Computed values

crystal & functional & C-H distance in the transition state (breaking bond) [Å] & H-O distance in the transition state (forming bond) [Å] & magnitude of the transition state's imaginary frequency (rigid slab) [cm-1] & net Bader charge on the adsorbate in the transition state [e] & zero-point correction to the forward barrier [eV] \\
\hline
*CCCHO + *O → *CCCO + *OH on Rh(100) & rev-vdW-DF2 & 1.39 & 1.19 & 1287 & -1.04 & -0.15 \\